Simulation summary

TiN(100) (clean surface), reaction Mo(NtBu)2(NMe2)2 → Mo(NtBu)2(NMe2)* + NMe2* (Mo(NtBu)2(NMe2)2 = bis(tert-butylimido)bis(dimethylamido)molybdenum) at a full inhibitor layer of ethanol (bound by EtOH → C2H5O* + ½ H2; 6.7 per nm²), 1.78 nm² cell, gas at 10 Pa / transition-state theory on optB88-vdW//r2SCAN+rVV10 (remark: not checked against measurements; from a constrained structure, not a true saddle; the final products' energy is unknown; with estimated vibrations) / log10 of the site-normalised net rate (s⁻¹) at 150 °C, parallel reactions not considered -46.7 / log10 of the site-normalised net rate (s⁻¹) at 250 °C, parallel reactions not considered -39.2 / log10 of the site-normalised net rate (s⁻¹) at 350 °C, parallel reactions not considered -34.1